{"formula": "Rb6PtGe2S8", "sg": "P-1", "xc": "rev-vdW-DF2", "density [g/cm³]": 3.62, "energy above competing phases [meV/atom]": 7}
{"formula": "FeS2O6 (iron(II) dithionate)", "sg": "P-1", "xc": "r2SCAN+U", "density [g/cm³]": 2.76, "energy above competing phases [meV/atom]": 71}
{"formula": "K2TlBi3", "sg": "P-3m1", "xc": "r2SCAN+rVV10", "density [g/cm³]": 6.52, "energy above competing phases [meV/atom]": 52, "cohesive energy [eV/atom]": 2.26, "states at Fermi level [per eV per atom]": 0.053}
{"formula": "Ca9MnO8(AsO4)2", "sg": "R-3m", "xc": "r2SCAN+U+rVV10", "density [g/cm³]": 3.58, "energy above competing phases [meV/atom]": -2}
{"formula": "Sr2AgCu2V3O12", "sg": "I41/a", "xc": "r2SCAN meta-GGA", "density [g/cm³]": 4.92, "energy above competing phases [meV/atom]": 38, "cohesive energy [eV/atom]": 5.37}
{"formula": "ScCu7As", "sg": "P4/nmm", "xc": "r2SCAN meta-GGA", "density [g/cm³]": 8.01, "energy above competing phases [meV/atom]": 77, "cohesive energy [eV/atom]": 4.07, "states at Fermi level [per eV per atom]": 0.42}
{"formula": "AgRhSe2", "sg": "R3m", "xc": "r2SCAN+rVV10", "density [g/cm³]": 7.47, "energy above competing phases [meV/atom]": 60, "cohesive energy [eV/atom]": 3.93}
{"formula": "Ag3GaAl5", "sg": "P3m1", "xc": "r2SCAN meta-GGA", "density [g/cm³]": 5.92, "energy above competing phases [meV/atom]": 31, "cohesive energy [eV/atom]": 3.27, "states at Fermi level [per eV per atom]": 0.33}
{"formula": "PbNb2O6 (lead metaniobate)", "sg": "R3m", "xc": "r2SCAN meta-GGA", "density [g/cm³]": 6.38, "energy above competing phases [meV/atom]": 65, "cohesive energy [eV/atom]": 6.16, "measured": "PbNb2O6 (phase not stated): density 6.6 g/cm³ (298 K)"}
{"formula": "InAlSb2", "sg": "P-4m2", "xc": "r2SCAN+rVV10", "density [g/cm³]": 5.04, "energy above competing phases [meV/atom]": 8, "cohesive energy [eV/atom]": 3.21}
{"formula": "Ni3Au6O14", "sg": "R-3", "case": "spin polarisation off", "xc": "r2SCAN+U", "density [g/cm³]": 7.14}
{"formula": "Ti4Be5Si3", "sg": "Amm2", "xc": "r2SCAN meta-GGA", "density [g/cm³]": 3.79, "energy above competing phases [meV/atom]": 41, "cohesive energy [eV/atom]": 4.81, "states at Fermi level [per eV per atom]": 0.45}
{"formula": "SnSe2", "sg": "I-42d", "xc": "r2SCAN+rVV10", "density [g/cm³]": 5.03, "cohesive energy [eV/atom]": 3.33, "measured": "SnSe2 (P-3m1): cohesive energy 3.03 eV per atom (heats of formation); SnSe2 (trigonal, P-3m1): density 6.01 g/cm³"}
{"formula": "Co2Ni", "sg": "I4/mmm", "xc": "r2SCAN meta-GGA", "density [g/cm³]": 9.14, "energy above competing phases [meV/atom]": 28, "cohesive energy [eV/atom]": 4.67, "states at Fermi level [per eV per atom]": 0.77}
{"formula": "FeNi2", "sg": "Pnma", "xc": "r2SCAN meta-GGA", "density [g/cm³]": 8.72, "energy above competing phases [meV/atom]": 20, "cohesive energy [eV/atom]": 4.74, "states at Fermi level [per eV per atom]": 0.54, "measured": "FeNi2 (awaruite, Pm-3m): density 8.1 g/cm³ (natural mineral, specific gravity, minor Co, S and SiO2)"}
{"formula": "Be2Ge5N8", "sg": "C2/m", "xc": "r2SCAN meta-GGA", "density [g/cm³]": 5.21, "energy above competing phases [meV/atom]": 66, "cohesive energy [eV/atom]": 4.77}
{"formula": "Ti2Be2C3", "sg": "P-3m1", "xc": "r2SCAN meta-GGA", "density [g/cm³]": 4.09, "energy above competing phases [meV/atom]": 3, "cohesive energy [eV/atom]": 6.36, "states at Fermi level [per eV per atom]": 0.08}
{"formula": "V2H (divanadium hydride)", "sg": "P42/mnm", "xc": "r2SCANh", "density [g/cm³]": 5.99}
{"formula": "Ta4PtP", "sg": "P4/mcc", "xc": "r2SCAN meta-GGA", "density [g/cm³]": 15.98, "energy above competing phases [meV/atom]": 104, "cohesive energy [eV/atom]": 7.34, "states at Fermi level [per eV per atom]": 0.81}
{"formula": "CsRbWO2F4", "sg": "Ama2", "xc": "r2SCAN meta-GGA", "density [g/cm³]": 5.24, "energy above competing phases [meV/atom]": 7, "cohesive energy [eV/atom]": 4.96}
{"formula": "Rb2AgVSe4", "sg": "Fddd", "xc": "r2SCAN+rVV10", "density [g/cm³]": 4.45, "energy above competing phases [meV/atom]": -27, "cohesive energy [eV/atom]": 3.58}
{"formula": "BaMgCdBiSb", "sg": "P3m1", "xc": "r2SCAN meta-GGA", "density [g/cm³]": 6.00, "cohesive energy [eV/atom]": 2.69}
{"formula": "TlNbS3", "sg": "Pnma", "xc": "r2SCAN+rVV10", "density [g/cm³]": 5.71, "energy above competing phases [meV/atom]": 1, "cohesive energy [eV/atom]": 4.59}
{"formula": "KAgAl2S4", "sg": "Pbca", "xc": "r2SCAN+rVV10", "density [g/cm³]": 3.09, "cohesive energy [eV/atom]": 4.16}